DFT results

- fluorite CaF2, H_{i}–La_{Ca} center, defect charge 0, tetragonal C4v symmetry: PBEsol at r2SCAN's lattice H–La bond length at the defect 2.321 Å